Task: estimate the rev-vdW-DF2 result for an ordered monolayer of the sulfonic acid C12H26O3S (R-SO3H → RSO3* + H*, R = dodecyl, H* on a surface anion) on bare rutile SnO₂(110) (3.11 molecules per nm², 2 per cell) (remark: not checked against measurements; sensitive to the slab's thickness).
Answer: average reaction energy per adsorbate (uncoated surface and gas as reference, negative = favourable) -3.55 eV and areal reaction energy ΔE/A (uncoated surface and gas as reference, ΔE < 0 favorable) -11.0 eV/nm²

Q: What does rev-vdW-DF2 give for an ordered monolayer of the alcohol C8H18O (R-OH → RO* + ½ H2, R = octyl) on bare Ta(110) (3.72 molecules per nm², 2 per cell) (remark: not checked against measurements)?
A: The average reaction energy per adsorbate (uncoated surface and gas as reference, negative = favourable) is -2.81 eV, the areal reaction energy ΔE/A (uncoated surface and gas as reference, ΔE < 0 favorable) is -10.4 eV/nm² and the surface work function prior to functionalisation is 4.99 eV.

Q: What does rev-vdW-DF2 give for an ordered monolayer of the carboxylic acid C5H10O2 (R-COOH → RCOO* + ½ H2, R = butyl) on bare CoSi2(111), ending in a Si-Co-Si trilayer (3.28 molecules per nm², 2 per cell) (remark: not checked against measurements)?
A: The average reaction energy per adsorbate (uncoated surface and gas as reference, negative = favourable) is -1.34 eV, the areal reaction energy ΔE/A (uncoated surface and gas as reference, ΔE < 0 favorable) is -4.4 eV/nm² and the surface work function prior to functionalisation is 5.32 eV.

Q: What does optB88-vdW on rev-vdW-DF2 geometries give for an ordered monolayer of the phosphonic acid C12H11O3P (R-PO(OH)2 → RPO3H* + H*, R = biphenyl-4-yl, H* on a surface anion) on bare AlN(10-10) (3.24 molecules per nm², 1 per cell) (remark: not checked against measurements; protons moved, so the layer isn't quite the equation's product)?
A: The average reaction energy per adsorbate (uncoated surface and gas as reference, negative = favourable) is -7.59 eV.

Task: estimate the rev-vdW-DF2 result for an ordered monolayer of the phosphonic acid C11H26NO3P (R-PO(OH)2 → RPO3H* + ½ H2, R = 11-aminoundecyl) on unmodified iridium (111) (4.49 molecules per nm², 2 per cell) (remark: not checked against measurements; a thicker slab probably binds a little more strongly).
Answer: average reaction energy per adsorbate (uncoated surface and gas as reference, negative = favourable) -2.22 eV and areal reaction energy ΔE/A (uncoated surface and gas as reference, ΔE < 0 favorable) -10.0 eV/nm²

Task: estimate the r2SCAN+rVV10 on rev-vdW-DF2 geometries result for an ordered monolayer of the silanetriol C10H7F17O3Si (O-H* + R-Si(OH)3 → O-Si(OH)2R* + H2O, R = 1H,1H,2H,2H-perfluorodecyl) on hydroxylated alpha-Al₂O₃(1-102), 4.1 terminal OH nm⁻² and 4.1 bridging OH nm⁻² (2.74 molecules per nm², 2 per cell) (remark: not checked against measurements; the silanes aren't cross-linked).
Answer: average reaction energy per adsorbate (uncoated surface and gas as reference, negative = favourable) -2.83 eV

Task: estimate the r2SCAN+rVV10 on rev-vdW-DF2 geometries result for an ordered monolayer of the carboxylic acid C12H24O3 (R-COOH → RCOO* + H*, R = 11-hydroxyundecyl, H* on a surface anion) on bare (101) surface of anatase TiO₂ (5.17 molecules per nm², 2 per cell) (remark: not checked against measurements).
Answer: average reaction energy per adsorbate (uncoated surface and gas as reference, negative = favourable) -2.36 eV

Q: What does r2SCAN+rVV10 on rev-vdW-DF2 geometries give for an ordered monolayer of the carboxylic acid C7H6O2 (R-COOH → RCOO* + H*, R = phenyl, H* on a surface anion) on bare MgO(100) (4.55 molecules per nm², 2 per cell) (remark: not checked against measurements)?
A: The average reaction energy per adsorbate (uncoated surface and gas as reference, negative = favourable) is -1.99 eV.

Q: What does rev-vdW-DF2 give for an ordered monolayer of the thiol C4H10S (R-SH → RS* + H*, R = butyl, H* on a surface anion) on bare rutile GeO₂(110) (4.2 molecules per nm², 3 per cell) (remark: not checked against measurements; sensitive to the slab's thickness; not every molecule is bonded to the surface; protons moved, so the layer isn't quite the equation's product)?
A: The average reaction energy per adsorbate (uncoated surface and gas as reference, negative = favourable) is -1.38 eV and the areal reaction energy ΔE/A (uncoated surface and gas as reference, ΔE < 0 favorable) is -5.8 eV/nm².

Task: estimate the r2SCAN+rVV10 on rev-vdW-DF2 geometries result for an ordered monolayer of the thiol C10H5F17S (R-SH → RS* + H*, R = 1H,1H,2H,2H-perfluorodecyl, H* on a surface anion) on pristine m-ZrO₂(001) (1.86 molecules per nm², 1 per cell) (remark: not checked against measurements; the surface may rebuild to a lower form).
Answer: average reaction energy per adsorbate (uncoated surface and gas as reference, negative = favourable) -2.65 eV

Q: What does BEEF-vdW on rev-vdW-DF2 geometries give for an ordered monolayer of the thiol C11H24OS (R-SH → RS* + ½ H2, R = 11-hydroxyundecyl) on unmodified rhodium (111) (4.02 molecules per nm², 1 per cell) (remark: not checked against measurements)?
A: The average reaction energy per adsorbate (uncoated surface and gas as reference, negative = favourable) is -2.31 eV and the surface work function prior to functionalisation is 5.36 eV.

Task: estimate the rev-vdW-DF2 result for an ordered monolayer of the thiol C8H18S (R-SH → RS* + ½ H2, R = octyl) on bare tetragonal W2N(001), of the β-Mo2N type (5.46 molecules per nm², 1 per cell) (remark: not checked against measurements; the uncoated surface has a lower, rebuilt form).
Answer: average reaction energy per adsorbate (uncoated surface and gas as reference, negative = favourable) -2.85 eV and areal reaction energy ΔE/A (uncoated surface and gas as reference, ΔE < 0 favorable) -15.5 eV/nm²